Computed values

1. NiAgCu2 in I-4m2, (100) surface, 3.7 Å film: DFT-PBEsol density of states within about 0.2 eV of the Fermi energy 0.641 states/eV per atom
2. monoclinic W2MoSi6 (tungsten molybdenum silicide) in C2/m, no. 12, (1 0 0) surface plane, 3.9 Å thin film: RPBE density of states within about 0.2 eV of the Fermi energy 0.853 states/eV per atom
3. TiTaSiGe in Cm, (010) surface, 3.6 Å film: DFT-PBE density of states within about 0.2 eV of the Fermi energy 1.058 states/eV per atom
4. cubic intermetallic ScGa in Pm-3m, no. 221, (1 1 0) surface plane, 14.2 Å thin film: DFT (LDA) density of states within about 0.2 eV of the Fermi energy 0.704 states/eV per atom
5. cubic intermetallic LiPd2Cu in Fm-3m, no. 225, (1 1 0) surface plane, 10.6 Å thin film: DFT (LDA) (remark: doubtful) density of states within about 0.2 eV of the Fermi energy 0.546 states/eV per atom
6. hexagonal intermetallic FePtNi2 in P-6m2, no. 187, (11-20) surface plane, 5.3 Å thin film: DFT-PBE density of states within about 0.2 eV of the Fermi energy 1.148 states/eV per atom, spin polarisation near the Fermi level -72.88 %, largest atomic spin magnetic moment 2.993 Bohr magnetons
7. trigonal NbTaC (niobium tantalum carbide) in P3m1, no. 156, (11-20) surface plane, 4.7 Å thin film: DFT (r2SCAN) density of states within about 0.2 eV of the Fermi energy 0.782 states/eV per atom
8. orthorhombic intermetallic Ni2CuAl in Pmm2, no. 25, (1 1 0) surface plane, 4.2 Å thin film: DFT (r2SCAN) density of states within about 0.2 eV of the Fermi energy 0.669 states/eV per atom
9. intermetallic Cu2Al3, slab model of the (010) surface, approx. thickness: 9 Å, orientation: {331} (parent cubic basis), substitution: Sn for outermost Al: DFT-PBEsol density of states within about 0.2 eV of the Fermi energy 0.362 states/eV per atom
10. cubic CoNiSi (cobalt nickel silicide) in F-43m, no. 216, (1 1 0) surface plane, 3.8 Å thin film: DFT-PBEsol density of states within about 0.2 eV of the Fermi energy 1.647 states/eV per atom, spin polarisation near the Fermi level -52.67 %, largest atomic spin magnetic moment 1.186 Bohr magnetons
11. orthorhombic WMoSi4 (tungsten molybdenum silicide) in Pmmn, no. 59, (0 1 0) surface plane, 11.8 Å thin film: DFT-PBE density of states within about 0.2 eV of the Fermi energy 0.424 states/eV per atom
12. LaTiGe2 in Cmcm, (001) surface, 6.2 Å film: DFT (r2SCAN) density of states within about 0.2 eV of the Fermi energy 1.116 states/eV per atom
13. monoclinic intermetallic NiCu5 in C2/m, no. 12, (1 0 0) surface plane, 18.4 Å thin film: DFT (r2SCAN) density of states within about 0.2 eV of the Fermi energy 0.451 states/eV per atom
14. NiAuSn8 in C222, (010) surface, 22.8 Å film: DFT-PBEsol (remark: doubtful) density of states within about 0.2 eV of the Fermi energy 0.432 states/eV per atom
15. tetragonal LiNiO2 (lithium nickel oxide) in I41/amd, no. 141, (0 0 1) surface plane, 8.3 Å thin film: DFT-PBE density of states within about 0.2 eV of the Fermi energy 0.486 states/eV per atom
16. HfPtSi2 in Pmc21, (010) surface, 6.8 Å film: DFT-PBE density of states within about 0.2 eV of the Fermi energy 0.692 states/eV per atom
17. NiAs-type CuSn in P63/mmc, no. 194, (10-10) surface plane, 7.1 Å thin film: DFT (LDA) density of states within about 0.2 eV of the Fermi energy 0.517 states/eV per atom
18. rhombohedral ScSbSeTe2 in R3m, no. 160, isolated sheet, 3 layers thick: DFT (LDA) (remark: doubtful) density of states within about 0.2 eV of the Fermi energy 0.218 states/eV per atom
19. Y2AlSi2 in Immm, (100) surface, 8.1 Å film: DFT-PBE (remark: doubtful) density of states within about 0.2 eV of the Fermi energy 0.636 states/eV per atom
20. hexagonal TaSi2, (0001) surface plane, 6.6 Å thin film: DFT-PBE density of states within about 0.2 eV of the Fermi energy 0.887 states/eV per atom
21. fcc Ti, (0 0 1) surface plane, 10.3 Å thin film: DFT (r2SCAN) density of states within about 0.2 eV of the Fermi energy 1.865 states/eV per atom
22. MnO (manganese oxide), slab model of the (001) surface, approximately 11 Å thick, with Ni on the outermost Mn sites: DFT-PBEsol density of states within about 0.2 eV of the Fermi energy 0.775 states/eV per atom, spin polarisation near the Fermi level -39.91 %, largest atomic spin magnetic moment 4.212 Bohr magnetons
23. rhombohedral SnCdPAs in R3m, no. 160: DFT-PBEsol density of states within about 0.2 eV of the Fermi energy 0.233 states/eV per atom, ⟨vF⟩ 3.783 10⁵ m/s
24. Au5Ag, (100) film, about 14 Å thick ({111} on the underlying cubic axes), with Pt for the outermost Au: DFT-PBE (remark: doubtful) density of states within about 0.2 eV of the Fermi energy 0.567 states/eV per atom